Calculated properties

Within Boltzmann equation in r2SCAN, Sc4Hf3O12 (space group P-1) (temperature: 600) is found to have an average phonon broadening relative to mode frequency at 600 K from the BTE with the r2SCAN functional of 8.00 %.
Within Boltzmann equation in r2SCAN, Sr₂La₂O₅ (space group No. 64) is found to have an average phonon broadening relative to mode frequency at 600 K from the BTE with the r2SCAN functional of 10.87 %.